First-principles data

Q: What does ωB97M-V/C-PCM//B3LYP-D4 give for the aqueous cleavage of the Si-N bond of Si(NH2)3-N(CH3)2 (a cluster model of SiCN) by acid hydrolysis with H3O⁺ (3 further explicit waters, etchant at 1 mol/L, associative path) (remark: this method missed its lab check)?
A: The ΔG(separated reactants → reactant complex) at 25 °C is -47.8 kJ/mol, the ΔG of TS1 for Si-O bond formation at 25 °C with respect to the separate reactants is -10.1 kJ/mol, the relative free energy ΔG of the adduct IM1 at 25 °C (separated reactants taken as zero) is -18.5 kJ/mol, the ΔG‡ of TS2 (3 H transfers) measured from the separated reactants at 25 °C is -5.3 kJ/mol, the free energy of intermediate 2 (an adduct) with respect to the isolated reactants at 25 °C is -96.5 kJ/mol and the Gibbs energy of the third activated complex (breaking of the Si-N bond and transfer of H) minus that of the separated reactants at 25 °C is -62.9 kJ/mol.

Q: What does r²SCAN+rVV10 give for the reaction Ga(CH3)3(g) → Ga(CH3)2* + CH3* (dissociative adsorption; Ga(CH3)2 goes to the As atom and CH3 to the Ga atom) at two bonded surface atoms (bare Ga and bare As) on clean (110) surface of Al0.5Ga0.5As (in-plane supercell area 1.36 nm²) (remark: this method missed its lab check on barriers; a lower path may exist; no saddle was found; one random arrangement of the alloy)?
A: The activation barrier relative to the start of the reaction pathway is 0.00 eV.

Q: What does transition-state theory on optB88-vdW//r²SCAN+rVV10 give for the reaction O-H* + Ru(tmm)(CO)3 → O-Ru(CO)3(tmm·H)* (Ru(tmm)(CO)3 = tricarbonyl(trimethylenemethane)ruthenium) at a full inhibitor layer of trimethoxy(propyl)silane (bound by Si(nPr)(OMe)3 + H* → SiC5H13O2* + CH4O; 2.0 per nm²), less one molecule per cell, on a-TiO2 (4.1 OH/nm²) (1.46 nm² periodic slab, gas held at 10 Pa) (remark: not checked against measurements; one patch of a glass that a learned potential made; with estimated vibrations)?
A: The Arrhenius activation energy at 250 °C, relative to the adsorbed state is 1.20 eV, the log10(k/s⁻¹) from the adsorbed state at 250 °C is 0.9, the base-10 logarithm of the reverse rate coefficient in s⁻¹ at 250 °C is 1.8 and the log10(r_fwd / s⁻¹) per site at 250 °C, reverse reaction neglected is -3.6.

Task: estimate the HISS result for H_i defect in amorphous In-Ga-Zn oxide, cation ratio In:Ga:Zn = 1:2:1 (number of atoms: 171, sample index: 1) (remark: a learned potential made the glass; not checked against measurements).
Answer: position of the (+1/-1) defect level below the bottom of the conduction band (energetically most favourable site for each charge, hydride centres only at -1) -0.30 eV and CTL (+1/-1) depth from the CBM, most stable site at each charge -0.30 eV

Task: estimate the transition-state theory on optB88-vdW//r²SCAN+rVV10 result for the reaction Mo(PhEt)2 → C16H19Mo* + H* (by C-H scission; Mo(PhEt)2 = bis(ethylbenzene)molybdenum) at a full inhibitor layer of acetylacetone (enol) (bound by Hacac → C5H7O2* + ½ H2; 3.3 per nm²) on bare Mo(110) slab (1.54 nm² periodic slab, gas held at 10 Pa) (remark: not checked against measurements; assumes that the H is carried off; with estimated vibrations).
Answer: log10 of net reaction events per site per second at 150 °C, disregarding competing reactions -17.2, log10 of net reaction events per site per second at 250 °C, disregarding competing reactions -14.4 and log10 of net reaction events per site per second at 350 °C, disregarding competing reactions -12.4

Task: estimate the TASK on r²SCAN+rVV10 geometries result for 2H-MoSe2 (P63/mmc) with V on 12.5% of the Mo sites (2.0×10²¹ cm⁻³) (bulk layered crystal, periodic array of neutral dopants, at the undoped r2SCAN+rVV10 lattice, no spin-orbit coupling) (remark: not checked against measurements).
Answer: minority-spin VB edge shift (doped − undoped), lowest split level -0.524 eV, minority-spin spectral weight of the lowest level of the split valence band edge 20 %, doping-induced shift of the second-lowest level of the split valence band edge (minority spin) 0.362 eV and minority-spin spectral weight of the second-lowest VBM sublevel 79 %

Q: What does DFT (r2SCAN) give for an ordered alloy formed by replacing 1 out of every 6 Ga atoms with Al in GaN [P63mc, #186] (B4 parent lattice, cell formula Ga5AlN6, cell symmetry P31m, total charge 0, tensile axis [0001], uniaxial stress conditions)?
A: The lateral strain ε_lat parallel to [2-1-10] at 1% axial extension is -0.2 %, the lateral strain ε_lat parallel to [2-1-10] at 2.5% axial extension is -0.4 %, the lateral strain ε_lat parallel to [2-1-10] at 5% axial extension is -0.8 %, the lateral strain ε_lat parallel to [2-1-10] at 7.5% axial extension is -1.1 %, the lateral strain ε_lat parallel to [2-1-10] at 10% axial extension is -1.2 % and the lateral strain ε_lat parallel to [2-1-10] at 12.5% axial extension is -1.3 %.

Task: estimate the ωB97M-V/C-PCM//B3LYP-D4 with no outer waters result for the aqueous equilibrium [Cr(HO2)2(H2O)4]⁺ + HO2⁻ ⇌ [Cr(HO2)3(H2O)3] + H2O (ligand, in any protonation state: peroxide) (remark: the same calculation in ωB97M-V/SMD missed its lab check).
Answer: log₁₀ K_bind (25 °C) 20.9

Q: What does PBE0-D3(BJ)//ωB97X-D3(BJ) give for the gas-phase dissociative electron attachment e⁻ + GeMe3(SMe) → GeMe2(SMe) + CH3⁻ (remark: not checked against measurements)?
A: The thermochemical threshold at 0 K is 3.29 eV.

Q: What does transition-state theory on RPBE with PBEsol's prefactor give for isolated Ir(ads) at step B (triangular microfacet) of Ru(0001) (remark: the same calculation in r2SCAN+rVV10 missed its lab check on barriers)?
A: The terrace hopping rate per path at 25 °C is 510 s⁻¹, the terrace hopping rate per path at 100 °C is 46000 s⁻¹, the terrace hopping rate per path at 250 °C is 7.8e+06 s⁻¹ and the terrace hopping rate per path at 400 °C is 1.3e+08 s⁻¹.

Task: estimate the DFT (LDA) result for perovskite LaAlO3 ((001) film at 0% biaxial strain, space group P-1, pseudocubic axes a ≤ b) (remark: the same calculation in PBEsol on the r2SCAN+rVV10 structure missed its lab check; its symmetry isn't settled).
Answer: optical relative permittivity parallel to a 4.77, electronic dielectric constant ε∞ along b 4.72 and clamped-ion dielectric constant in the c direction 4.78

Task: estimate the r²SCAN+rVV10//rev-vdW-DF2 result for the reaction SiHCl* → SiCl* + H* on Ru/Si-terminated CsCl-type RuSi(110) (remark: not checked against measurements).
Answer: reaction energy with each species adsorbed separately -0.04 eV

Q: What does a mean-field microkinetic model on RPBE//rev-vdW-DF2 (worse than guessing on published processes) give for Ta(N(CH3)2)5/SiH4/H2 thermal ALD of TaSi2 on Si-terminated TaSi2(10-12) (doses: 10 Pa for 2 s then 100 Pa for 10 s then 100 Pa for 10 s, with 5 s purges) (remark: this model missed its lab check; the model has no sink for the precursor's carbon, so any that stays limits growth; saturation is unsure, as dense layers rebuild the surface; no growth of TaSi2; that may be false, as this functional puts deposition too far uphill)?
A: The net Si GPC at 400 °C is 0.00 atoms/nm² and the net Ta GPC at 400 °C is 0.00 atoms/nm².

Task: estimate the transition-state theory on r²SCAN+rVV10 result for a single Mg adatom on bare α-quartz SiO2(0001), closed by siloxane bridges (remark: this method missed its lab check on barriers; the prefactor is assumed, and may be tenfold off; only a scale, as the barrier is under 3 kT).
Answer: k_hop per path along the easiest direction (T = 25 °C) 3.7e+12 s⁻¹, k_hop per path along the easiest direction (T = 100 °C) 5.2e+12 s⁻¹, k_hop per path along the easiest direction (T = 250 °C) 8.2e+12 s⁻¹ and k_hop per path along the easiest direction (T = 400 °C) 1.1e+13 s⁻¹

Q: What does PBEsol on r²SCAN+rVV10 geometries give for a rutile TiO2 supercell (8 formula units) with 1 Gd substituting for Ti and 1 F for O (energetically most favorable arrangement found, stress-free (P1), referred to the ideal rutile cell with a ≤ b) (remark: not checked against measurements)?
A: The average a-axis dynamical effective charge of oxygen is -2.78 e, the mean oxygen dynamical effective charge along the b axis is -2.79 e, the mean Born effective charge Z*cc of O is -3.30 e, the average a-axis dynamical effective charge of fluorine is -1.56 e, the mean fluorine dynamical effective charge along the b axis is -1.54 e and the mean Born effective charge Z*cc of F is -1.88 e.

Q: What does DFT-PBEsol give for N(Si) in diamond cubic Si (net charge -1, off-centre N in the optimised geometry) (remark: from a small supercell, whose images affect the defect strongly; sensitive to a small gap between the defect's levels)?
A: The N–Si stretching force constant for the 3 nearest Si atoms among the neighbors of N and of its initial site is 8.7 eV/Å² and the k_stretch(N–Si) for the 4th closest Si to N among those adjacent to it or to its initial site is 2.0 eV/Å².